Computed values

When Cr2AsTe6 in P-31m is calculated with HSE, the magnetic moment is 0.39 μB/atom.
When V4MnIr5 in P4/mmm is calculated with DFT-LDA, the magnetic moment is 0.08 μB/atom.